Within PET-OMat-S (machine-learned potential), AuNiMn2Sb2 (space group R3m, no. 160) is found to have a volume of 19.8 Å³ per atom. The (010) surface of Si2C (space group C2221) (7.3 Å film) was studied in PBEsol (remark: doubtful: the cells may differ in a second way, such as a distortion that only some of them made, so their differences needn't come from the stated change), where its work function equals 4.49 eV. NbLi3S4 (space group P-43m, no. 215) was studied in PBE, where its mean electronic relative permittivity equals 3.106, its long-wavelength refractive index (mean over directions) equals 1.762 and its birefringence (extraordinary less ordinary index) equals 0.000. Within RPBE, ordered CdS0.75Se0.25 (space group Amm2, no. 38) (remark: doubtful: it includes the strain energy of another functional's geometry) is found to have a formation energy of -0.61 eV per atom. Al2RuNb(1 0 0) surface (space group I-4m2, no. 119) (3.9 Å thick) was studied in PET-OMAD-S (machine-learned potential), where its surface energy equals 1.73 J/m². Within optB88-vdW, the Cl(S) defect (site 1 of 4) in ordered Ta0.75Nb0.25S2 (space group Pmm2, no. 25) (substitution level 1/16) is found to have a density of states within about 0.4 eV of the Fermi level of 0.556 states/eV per atom. BiCu4AsP2S4 (space group Pm, no. 6) was studied in PBEsol, where its mean distance from As to its 2 nearest neighbours equals 2.328 Å and its mean distance from P to its 2 nearest neighbours equals 2.200 Å. GaLiS2(11-20) surface (space group P3m1, no. 156) (15.2 Å thick) was studied in PBEsol, where its electron affinity equals 4.43 eV. Within PBEsol, the P(Si) defect (next to 1 Si and 3 Sn) in ordered Si0.5Sn0.5 (space group P3m1, no. 156) (substitution level 1/12) is found to have a lattice constant a of 4.220 Å, a lattice constant c of 10.40 Å, a mean distance from the doped site to its 4 nearest neighbours of 2.537 Å and a change in volume per atom of -0.113 %. Within PBEsol, CoSc3C4(0 1 0) surface (space group Immm, no. 71) (6.4 Å thick) is found to have a density of states within about 0.2 eV of the Fermi level of 0.660 states/eV per atom. Al2InScO6 (space group R3, no. 146) was studied in PBE, where its volume equals 10.3 Å³ per atom. Within PET-OMat-S (machine-learned potential), Zr2Hf4C5N (space group Cm, no. 8) is found to have a shear modulus (Hill average) of 171.7 GPa, a Young's modulus (Hill average) of 413.3 GPa, a highest zone-centre vibration of the computed cell of 674.5 cm⁻¹, an energy of mixing from Hf2ZrN3 and Hf2ZrC3 in the C2/m structure of -40.56 meV/atom, a Poisson's ratio (Hill average) of 0.203 and a longitudinal speed of sound in a polycrystal of 6.571 km/s.